Computed values

Q: What does r²SCAN give for near-interfacial V_O defect with one N atom added, a-Al2O3 on a-InGaZnO4 (2.0 Å into the a-Al2O3 from interface 2) (remark: one site in one model; the glass itself may hold the carrier; the same calculation in HSE06 missed its lab check)?
A: The Et − Ev (+1/0), a-InGaZnO4 is 0.92 eV.

Q: What does HISS give for an O vacancy with 2 N in place of 2 O beside it near the interface of amorphous SiO2 on amorphous InGaZnO4 (model 2) (0.5 Å into the amorphous InGaZnO4 from interface 2) (remark: one site in one model; involves a charge at which two N have bonded as N2 or its anion; the defect moves or rebonds away from this site; includes a wider rearrangement of the stack; an unsure charge correction; the same calculation in HSE06 missed its lab check)?
A: The Et − Ev (+5/0), a-InGaZnO4 is 2.32 eV.